Calculated properties

- MgZn₂WO₆ in R3, no. 146: DFT-HSE06 computed band gap 4.18 eV
- BaCuRuO₅ in C2/c, no. 15: r²SCAN+U largest spin moment within a sphere 0.86 μB, best other order less best altermagnet -34 meV per magnetic atom
- NiCuGa4 in I4/mcm: DFT-r2SCAN electrons per atom (filled shells, Ga 4p) 2.1, band centre from the Fermi level (filled shells, Ga 4p) -4.15 eV
- HfTi₃As₂ in I4mm, no. 107: DFT-r2SCAN states at the Fermi level 0.50 per eV per atom